Simulation summary

The (103) face of ThCr2Si2-type LaCo$_{2}$Si$_{2}$ (top layer Co, then Si) was studied in DFT-r2SCAN, where its surface energy γ equals 1.40 J m-2.

The (11$\bar{2}$0) face of rhombohedral Bi$_{6}$SeO$_{12}$ [R$\bar{3}$, rhombohedral] (top layer Bi, then O and BiO) was studied in DFT-r2SCAN, where its isotropic surface stress f (tensile positive) equals 0.4 N/m.

A missing nitrogen atom in monoclinic GaAl$_{2}$N$_{3}$ [Cc, monoclinic] (site 4a at 0.37 0.41 0.12) was studied in DFT-HSE06, where its charge-state transition level (0/-) referenced to the VBM equals 4.01 eV and its charge-state transition level (0/-) under the CBM equals 0.55 eV.

Within r2SCAN with HSE06 band edges, N on O's site in Cd2(SO4)(OH)2 [C2/c] (site 8f at 0.11 0.42 0.41) is found to have a charge-state transition level (+/0) referenced to the VBM of 0.97 eV, a charge-state transition level (+/0) under the CBM of 3.60 eV, a charge-state transition level (0/-) referenced to the VBM of 2.33 eV and a charge-state transition level (0/-) under the CBM of 2.24 eV.

A missing indium atom in monoclinic In$_{2}$MoO$_{4}$(TeO$_{3}$)$_{2}$ [P2$_{1}$/c, monoclinic] (site 4e at 0.18 0.74 0.13) was studied in r2SCAN+rVV10 with HSE06 band edges, where its charge-state transition level (+/-) referenced to the VBM equals 1.71 eV, its charge-state transition level (+/-) under the CBM equals 2.21 eV, its charge-state transition level (-/3-) referenced to the VBM equals 1.83 eV and its charge-state transition level (-/3-) under the CBM equals 2.09 eV.

The (011) face of orthorhombic CoNi$_{2}$ [Immm, orthorhombic] (top layer Ni, then Co) was studied in DFT-r2SCAN, where its surface energy γ equals 2.73 J m-2.

Within r2SCAN with HSE06 band edges, phosphorus on the silicon site in orthorhombic MgSiN$_{2}$ [Pna2$_{1}$, orthorhombic] (in the growth that favours it most) is found to have a formation energy (E$_{F}$ = E$_{g}$/2) of 0.14 eV.

Within r2SCAN with HSE06 band edges, C on O's site in Al11O15N [P1] (site 1a at 0.78 0.74 0.99) is found to have a N$_{unpaired}$ (q = +4) of 0.00, a N$_{unpaired}$ (q = +2) of 0.00, a N$_{unpaired}$ (q = +1) of 1, a N$_{unpaired}$ (q = 0) of 0.00, a N$_{unpaired}$ (q = -1) of 1 and a N$_{unpaired}$ (q = -2) of 0.00.

Within r2SCAN+rVV10, a configurationally random alloy of ZrS$_{1.5}$Se$_{1.5}$ [P2$_{1}$/m, monoclinic] is found to have a V/N of 22.6 Å^3/atom.

Within DFT-r2SCAN, the (01-1) surface of Na2Cu2Si4O11 [P-1] (ending in Cu over NaO, from the bulk band edges) is found to have an ionization energy of 5.90 eV.

Within r2SCAN+rVV10 with HSE06 band edges, arsenic on the tellurium site in cubic CaTe$_{2}$ [Pa$\bar{3}$, cubic] is found to have a charge-state transition level (3+/+) referenced to the VBM of 0.08 eV, a charge-state transition level (3+/+) under the CBM of 2.51 eV, a charge-state transition level (+/0) referenced to the VBM of 0.89 eV, a charge-state transition level (+/0) under the CBM of 1.70 eV, a charge-state transition level (0/-) referenced to the VBM of 1.02 eV and a charge-state transition level (0/-) under the CBM of 1.57 eV.

Within DFT-r2SCAN, P on Si's site next to Sc on Si's site in 4H-SiC [P63mc] is found to have a pair binding energy (positive = bound) for (P$_{\mathrm{Si}}$-Sc$_{\mathrm{Si}}$) (q = +1) from P$_{\mathrm{Si}}$ (q = +1) + Sc$_{\mathrm{Si}}$ (q = 0) of 0.20 eV and a pair binding energy (positive = bound) for (P$_{\mathrm{Si}}$-Sc$_{\mathrm{Si}}$) (q = 0) from P$_{\mathrm{Si}}$ (q = +1) + Sc$_{\mathrm{Si}}$ (q = -1) of 0.51 eV.